Simulation summary

HfOZr (No. 14) by r2SCAN => computed band-gap energy 0.00 eV
KO2Zn2 (No. 139) by r2SCAN => width of the transparency window above the lowest plasmon 2.52 eV, bandwidth of hyperbolic dispersion 1.31 eV, C* 53, L* colour parameter 43, CIE a* 39, b* color value (+ yellow, − blue) 36
VO2(M1) (P21/c) by r2SCAN => formation energy -2.62 eV atom⁻¹ [observed: formation enthalpy -713.8 kJ/mol (monoclinic, 298 K)]
BrCl3In3 (No. 221) by r²SCAN+rVV10 => formation energy -0.85 eV atom⁻¹
F2Ni2O3Se (No. 62), temperature: 300 by HSE06 => proportion of heat-carrying phonon scattering due to 4-phonon interactions at room temperature (Peierls-Boltzmann equation, HSE06 hybrid functional) 3.9 %, MFP below which phonons contribute 50% of κ_lat at room temperature (HSE06, BTE) 36.9 nm
2H-MoS2 by the Bethe-Salpeter equation for an X-ray absorption spectrum (on r²SCAN's bands) => S K-edge XANES first-peak cross section (BSE) 0.44 Mb
CCuF6OP (No. 198), (110) facet by r²SCAN+U+rVV10 => surface energy γ 0.10 J/m^2
wolframite-type MoO4Zn by r2SCAN => magnetization M 0.00 μB/atom
NO3PSi (No. 1), temperature: 300 by r2SCAN => c-axis lattice thermal conductivity at room temperature from the Boltzmann transport equation with r2SCAN 26.22 W/m-K
AsGaMgTe (No. 29) by r²SCAN+rVV10 => crystal density 4.51 g/cm3, energy relative to competing phases 80 meV/atom, cohesive energy per atom 3.26 eV atom⁻¹
CaFSi3 (No. 164) by r2SCAN => magnetization M 0.00 μB/atom
Al2Ga2Li5 (No. 164) by PBEsol => formation energy -0.29 eV atom⁻¹
In2GaC (P21/c) by r2SCAN => formation energy 0.05 eV atom⁻¹
wurtzite InP by ensemble Monte Carlo (on r²SCAN's valleys corrected by HSE06) => average electron transit velocity for the first 50 nm traveled in a 100 kV/cm field 5.05 10⁷ cm/s, electron vd (100 kV/cm) 0.74 10⁷ cm/s
As2HgO6 (No. 162), temperature: 300, grain: 50, mass of: Hg, mass: 24.0 by Boltzmann equation in PET-MAD, on a structure that the potential relaxed and DFT didn't, with Hg's mass set to 24 => relative coherence contribution to the lattice thermal conductivity at room temperature (BTE, machine-learned potential, mass of one element modified) 2.75 %, MLP-BTE ratio of four-phonon to total scattering for heat-conducting modes at room temperature, with the mass of one atomic species altered 4.8 %, κ-weighted median phonon MFP at room temperature with mass substitution on one element (Boltzmann transport, ML force field) 26.6 nm, a-axis phonon thermal conductivity κph at room temperature (Boltzmann transport, machine-learned force field, one element's mass artificially changed) 17.85 W/m-K, lattice thermal conductivity along the b axis at room temperature from the Boltzmann transport equation using a machine-learning potential with the atomic mass of one element changed 17.85 W/m-K, c-axis κL at room temperature (MLIP, phonon BTE, one element's mass modified) 5.44 W/m-K
Bi2S2Te (No. 62) by r2SCAN => formation energy -0.34 eV atom⁻¹